Calculated properties

TASK on r²SCAN geometries gives W-doped Zn₂SnO₄ (P₄₁₂₂) with 6.25% of the Sn sites substituted (7.7×10²⁰ cm⁻³) (periodic array of neutral dopants, at the undoped r2SCAN lattice, no spin-orbit coupling) (remark: not checked against measurements; dopant states pin the Fermi level, so the carrier count is an estimate) a band center of the minority-spin W d impurity band in the conduction band relative to E_VBM of 5.28 eV, a minority-spin W d conduction-band level bottom above the VBM of 4.97 eV, an upper band edge of the W d level (minority spin) in the CB above the VB edge of 5.62 eV, an occupation of the minority-spin W d state in the CB of 0.0 % and a W weight of the minority-spin W d level in the CB of 50 %.